DFT results

## rhombohedral In₂LuAlS₆ (R3), constrained to the Y₂LuAlS₆ lattice
r2SCAN results
lowest optical phonon at the zone centre (negative if imaginary): 69.38 cm⁻¹
mean electronic relative permittivity: 7.141
long-wavelength refractive index (mean over directions): 2.672

## orthorhombic CaAuAg (Imm2)
LDA results
lowest optical phonon at the zone centre (negative if imaginary): 46.87 cm⁻¹

## tetragonal ScRuCo₂C (P4/mmm), biaxially strained by -2% in the (001) plane
PET-OMat-S (machine-learned potential) results
lowest optical phonon at the zone centre (negative if imaginary): 130.4 cm⁻¹

## Pd5AgS (P4/mmm)
PBEsol results
lowest optical phonon at the zone centre (negative if imaginary): 77.49 cm⁻¹
resistivity from phonons at 300 K (in the basal plane): 16.94 μΩ cm
resistivity from phonons at 300 K (along c): 14.13 μΩ cm
electron-phonon coupling constant λ: 0.242
electrons' mean free path at 300 K: 9.736 nm

## tetragonal ZnAl₂SnP₄ (I4̄2m)
r2SCAN results
lowest optical phonon at the zone centre (negative if imaginary): 107.1 cm⁻¹

## trigonal SnGe₁₂Si₃ (P3m1), +3% equibiaxial strain in (0001), other strain components zero
PET-MAD-S 1.6 (machine-learned potential) results
lowest optical phonon at the zone centre (negative if imaginary): 30.22 cm⁻¹

## tetragonal CdMg₂SeTe₂ (I4̄m2)
PBEsol results
lowest optical phonon at the zone centre (negative if imaginary): 36.61 cm⁻¹

## hexagonal TaRhNi (P6₃/mmc)
HSE06 results
lowest optical phonon at the zone centre (negative if imaginary): 92.15 cm⁻¹

## LiSb3O4Cl2 (Amm2)
MACE-MPA-0 (machine-learned potential) results
lowest optical phonon at the zone centre (negative if imaginary): 59.98 cm⁻¹

## tetragonal Zr₂CuZn (P4/mmm), constrained to the Zr₂AuZn lattice
HSE12s results
lowest optical phonon at the zone centre (negative if imaginary): 94.00 cm⁻¹

## monoclinic PtCl₃I (C2/m), +2.4% equibiaxial strain in (001), other strain components zero
rVV10 results
lowest optical phonon at the zone centre (negative if imaginary): 50.21 cm⁻¹

## trigonal In₃Sn₂ (P3̄m1)
LDA results
lowest optical phonon at the zone centre (negative if imaginary): 49.58 cm⁻¹

## LiCa4Al3N6 (Im-3m)
SevenNet-0 (machine-learned potential) results
lowest optical phonon at the zone centre (negative if imaginary): -133.0 cm⁻¹

## monoclinic FeNi₂Te₄ (C2/m)
PBEsol results
lowest optical phonon at the zone centre (negative if imaginary): 57.78 cm⁻¹

## CaRh2O6 (P-31m)
r2SCAN results
remark: doubtful
lowest optical phonon at the zone centre (negative if imaginary): 94.05 cm⁻¹

## tetragonal RuCuAl (P4/nmm)
HSE06 results
lowest optical phonon at the zone centre (negative if imaginary): 124.1 cm⁻¹

## cubic ZnTiF₆ (Fm3̄m), biaxially strained by -3% in the (001) plane
r2SCAN results
lowest optical phonon at the zone centre (negative if imaginary): -118.4 cm⁻¹
mean electronic relative permittivity: 2.392
long-wavelength refractive index (mean over directions): 1.546
birefringence (extraordinary less ordinary index): 0.004

## tetragonal Pd₅Pt (P4/mmm), constrained to the Pd₅Ni lattice
MACE-MPA-0 (machine-learned potential) results
lowest optical phonon at the zone centre (negative if imaginary): 72.68 cm⁻¹

## rhombohedral BeZn₄SSe₄ (R3m)
HSE06 results
lowest optical phonon at the zone centre (negative if imaginary): 41.17 cm⁻¹

## trigonal Ru₇Al₂ (P3̄m1), constrained to the Fe₇Al₂ lattice
PBEsol results
lowest optical phonon at the zone centre (negative if imaginary): 98.73 cm⁻¹

## orthorhombic Au₂SiS₃ (Cmc2₁)
rVV10 results
lowest optical phonon at the zone centre (negative if imaginary): 34.22 cm⁻¹

## trigonal Hg₃Zn₃SeTe₅ (P3m1), external pressure of 1.5 GPa
PBEsol results
lowest optical phonon at the zone centre (negative if imaginary): 12.88 cm⁻¹

## Mg2AgInSe4 (I-42m), at 4 GPa
PBEsol results
lowest optical phonon at the zone centre (negative if imaginary): 22.18 cm⁻¹

## cubic Ga₃Ge (Fm3̄m)
PET-OMat-S (machine-learned potential) results
lowest optical phonon at the zone centre (negative if imaginary): 67.79 cm⁻¹